According to PBEsol ΔSCF on r2SCAN+rVV10 geometries, a surface Ir atom (bonded to 9 Ir, and to N of the adsorbate; 1.1 Å below the adsorbate-free surface's top heavy atom) beside intact adsorbed HNEtMe on 0.25 ML O(fcc)/Ir(111)-(2×2) (θ = 0.98 nm⁻²) (remark: its lab check passed, but had no case like this) has an Ir 4f7/2 core-level binding energy relative to E_F (calibrated against one experimental peak) of 60.49 eV and a XPS chemical shift of Ir 4f7/2 from the substrate component of -0.31 eV.